{"compound": "CoPtNi3Al5", "space_group": "I4mm", "method": "CHGNet 0.3.0 (machine-learned potential)", "cell volume per atom [Å³ per atom]": 12.5}
{"compound": "CoPtNi2Si4", "space_group": "Amm2", "system": "ordered Amm2 structure with 50% unlike-atom pairs", "method": "HSE", "density of states N(E) averaged over approximately E_F ± 0.4 eV [states/eV per atom]": 0.222}
{"compound": "HfTi2C2", "space_group": "P63/mmc", "method": "rSCAN", "density of states N(E) averaged over approximately E_F ± 0.2 eV [states/eV per atom]": 0.368}
{"compound": "Sr2ZrPbO6", "space_group": "P21/c", "method": "WC", "remark": "doubtful: it includes the strain energy of another functional's geometry", "E_f [eV atom⁻¹]": -2.65}
{"compound": "V2PdAuS4", "space_group": "P312", "method": "HSE", "remark": "doubtful: it includes the strain energy of another functional's geometry", "energy per atom referenced to the P-3m1 atomic arrangement [meV per atom]": 6.460}
{"compound": "In4GaAs3Sb2", "space_group": "Imm2", "system": "+0.75% isotropic strain within the (010) plane", "method": "r²SCAN", "longest As bond length in the first coordination shell [Å]": 2.914, "strain component in the direction normal to (010) [%]": -0.356}
{"compound": "C12H14N4O6Hg", "space_group": "P-1", "method": "rVV10", "E_f [eV atom⁻¹]": -0.40}
{"compound": "MnAu5", "space_group": "Amm2", "method": "GGA-PBEsol", "remark": "not the ground state", "cell volume per atom [Å³ per atom]": 16.6}
{"compound": "CuMnO2", "space_group": "P-1", "system": "-2% isotropic strain within the (001) plane", "method": "GGA-PBEsol", "magnetic moment per atom [μB per atom]": 0.00}
{"compound": "LaYO2Te", "space_group": "I4mm", "system": "-1.6% biaxial strain in the (001) plane", "method": "r2SCANh", "calculated E_g^dir [eV]": 3.232}
{"compound": "Pd3Pt2Ni3", "space_group": "R3m", "method": "r²SCAN", "density of states N(E) averaged over approximately E_F ± 0.2 eV [states/eV per atom]": 0.599, "spin polarisation near the Fermi level [%]": -31.42, "largest on-site spin moment [μB]": 1.078}
{"compound": "wurtzite-stannite MgCu2SiSe4", "system": "+4.5% isotropic strain within the (010) plane", "method": "DD-r2SCANH", "calculated E_g [eV]": 1.73}